Calculated properties

crystal	case	theory	remark	log10 of the uptake rate ratio of Mo(110) to AlN at 150 °C	log10 of the uptake rate ratio of Mo(110) to AlN at 250 °C	log10 of the uptake rate ratio of Mo(110) to AlN at 350 °C
bare Mo(110) versus AlN(0001), with NH2 on three in four of the top Al atoms and NH3 on the rest	initial uptake of bis(ethylbenzene)molybdenum with no inhibitor, precursor at 10 Pa	transition-state theory on rev-vdW-DF2//r²SCAN+rVV10 (no better than guessing on published processes)	this method missed its lab check on sticking probabilities; first steps on ideal surfaces, not a film's selectivity; this approach missed its lab check on selectivity; uptake on AlN is rough; uptake on Mo(110) may be too high	18.8	15.9	13.9